Compound & Case & Method & Remark & Thermochemical threshold at 0 K [eV] \\
\hline
gas-phase dissociative ionization e⁻ + AcOtBu → CH3C(O)OC(CH3)2 + CH3⁺ + 2 e⁻ & parent molecule: tert-butyl acetate & PBE0-D3(BJ)//ωB97X-D3(BJ) & - & 13.53 \\
gas-phase DEA channel CF$_3$CH=CF$_2$ + e⁻ → CF$_3$CHCF⁻ + F & parent molecule: 1,1,3,3,3-pentafluoropropene & r²SCAN-D4//ωB97X-D3(BJ) & not checked against measurements & 3.23 \\
reaction Mo(PF$_3$)$_2$(g) + e⁻ → Mo(PF$_3$)(g) + PF$_3$⁻(g) & - & ωB97M-V//ωB97X-D3(BJ) & not checked against measurements; a ground state's spin is unsure & 1.84 \\
ion-pair production in the gas phase (e + IrF$_3$Cl → IrF$_3$⁺ + Cl⁻ + e) & - & PBE0-D3(BJ)//ωB97X-D3(BJ) & not checked against measurements; includes a large, rough spin-orbit shift; a ground state's spin is unsure & 10.23 \\
non-resonant production of the Y⁺/Br⁻ ion pair by electron impact on gaseous YBr & - & B2GP-PLYP-D3(BJ)//ωB97X-D3(BJ) & not checked against measurements; a ground state's spin is unsure & 7.55 \\
the gas-phase dissociative electron attachment e⁻ + Hf(vinyl)Cl3 → Hf(vinyl)Cl2⁻ + Cl & - & CCSD(T)//ωB97X-D3(BJ) & not checked against measurements & 3.84 \\
gas-phase dissociative electron attachment e⁻ + Hf(SiH3)(OMe)3 → Hf(OMe)3⁻ + SiH3 & - & ωB97M-V//ωB97X-D3(BJ) & not checked against measurements & 2.63 \\
dissociative electron attachment to gas-phase CHF$_2$CN producing CHF$_2$⁻ and CN & parent molecule: difluoroacetonitrile & r²SCAN-D4//ωB97X-D3(BJ) & not checked against measurements & 4.13 \\
the gas-phase dissociative ionization e⁻ + InEtCl → InEt + Cl⁺ + 2 e⁻ & - & ωB97M-V//ωB97X-D3(BJ) & not checked against measurements & 15.89 \\
dissociative electron ionisation of isolated Mo(C$_6$H$_6$)(CO)$_3$ (products: Mo(C$_6$H$_6$)(CO)$_2$, CO⁺, 2 e⁻) & - & ωB97M-V//ωB97X-D3(BJ) & not checked against measurements & 16.27 \\
the gas-phase dissociative ionization e⁻ + SnMe3(NHtBu) → SnMe2(NHtBu) + CH3⁺ + 2 e⁻ & - & B2GP-PLYP-D3(BJ)//ωB97X-D3(BJ) & not checked against measurements & 12.56 \\
gas-phase ion-pair formation e⁻ + Si(nBu)Cl2 → SiCl2⁻ + nBu⁺ (rearranged) + e⁻ & - & PBE0-D3(BJ)//ωB97X-D3(BJ) & not checked against measurements & 7.79 \\